DFT results

## Ga2Se3 in Cm
DFT-PBEsol results
E_f: -0.55 eV per atom
observed: Ga2Se3 (phase not stated): formation enthalpy -406 kJ/mol

## ZnIn₂SiO₆ in #146
RPA@r2SCAN results
E_f: -2.10 eV per atom

## MgLaCuP₂ in #156
DFT-HSE06 results
remark: doubtful: it includes the strain energy of another functional's geometry
E_f: -1.06 eV per atom

## TaAlW6 in P4/mmm
MACE-MPA-0 (machine-learned potential) results
E_f: 0.03 eV per atom

## Ba₂Au₄ZnGaIn₂ in #21
PBEsol+D3(BJ) results
remark: doubtful: it includes the strain energy of another functional's geometry
E_f: -0.51 eV per atom

## ordered GaTa₀.₅Nb₀.₅O₄ in #8
DFT-r2SCAN results
E_f: -2.62 eV per atom

## ordered PbS₀.₄Se₀.₆ in #160
DFT-r2SCAN results
E_f: -0.49 eV per atom

## MoZn₂Ga in #123
DFT-PBEsol results
E_f: -0.05 eV per atom